- LiNbO3-type SnZnO3, (11-20) plane strained biaxially by +3%: HSE06 computed band gap 2.73 eV [lab value: unstrained SnZnO3 (R3c): band gap = 3.4 eV]
- InAg2 (Cmcm, orthorhombic), (001) plane strained biaxially by +1.5%, remaining dimensions unchanged: HSE06 average DOS within approximately ±0.2 eV of the Fermi level 0.247 states/eV per atom, strain energy E_s 4.168 meV per atom, mean in-plane normal stress in the tension-positive convention 2.197 GPa
- TiHfS4 (Pmn21, orthorhombic): HSE06 reciprocal of the direction-averaged inverse hole effective mass 0.881 m_e
- AgAsN2 (I-42d): r2SCAN ΔH_f 0.50 eV/atom
- Al3Co2Ru (P4/mmm, tetragonal): PET-OMAD-S (machine-learned potential) elastic stiffness c44 132.9 GPa, Poisson's ratio (Voigt–Reuss–Hill average) 0.247, isotropic aggregate V_P 6.976 km/s, transverse acoustic velocity v_T in polycrystalline form 4.042 km/s, θ_D from the mean sound velocity 584.2 K
- Hf2PbGeO8 (Cmmm): PET-MAD-S 1.6 (machine-learned potential) (remark: without LO-TO splitting) highest-frequency Γ mode without LO–TO splitting 779 cm⁻¹
- NaH2N (P-421m, tetragonal), (001) plane strained biaxially by -1.5%, remaining dimensions unchanged: HSE06+BSE binding energy of the first direct exciton 0.855 eV, excitation energy of the lowest-lying bright excitonic state 3.312 eV, index of refraction n at a wavelength of 589 nm accounting for electron-hole attraction 1.841
- Li2ScBS4 (I-4): HSE06 computed smallest valence-to-conduction band gap at the same k-point 3.862 eV